## Nb3C2 (R-3c), (0001) surface, 12.5 Å film
DFT-PBEsol results
density of states within about 0.2 eV of the Fermi energy: 0.502 states/eV per atom

## RbWCl6 (R-3m), (11-20) surface, 9.5 Å film
DFT-PBEsol results
density of states within about 0.2 eV of the Fermi energy: 1.441 states/eV per atom

## (10-10) hexagonal Y3PdAl3Si2 surface (P-62m, No. 189), 5.9 Å thin film
DFT-HSE06 results
density of states within about 0.2 eV of the Fermi energy: 0.280 states/eV per atom

## (101) tetragonal Nb2MoGa2 surface (P4/mbm, No. 127), 6.2 Å thin film
DFT-HSE06 results
density of states within about 0.2 eV of the Fermi energy: 0.419 states/eV per atom